{"formula": "TlCaF3", "sg": "Pm-3m", "xc": "r2SCAN, with faces that a learned potential relaxed and DFT didn't", "nanoparticle formation energy ΔEf at a size of 5 nm, using slab models relaxed only with a machine-learned interatomic potential [eV per atom]": -3.186}